Simulation summary

Calculations on Mo(PhEt)2 adsorbed on Mo(110) precovered with 1.1 PhEt per nm² (1.75 nm² cell, PhEt: ethylbenzene) with rev-vdW-DF2 yield a shortest bond from adsorbate C to surface Mo of 2.25 Å, a longest C-C bond length within the adsorbate of 1.53 Å and a longest Mo-C bond length within the adsorbate of 2.46 Å.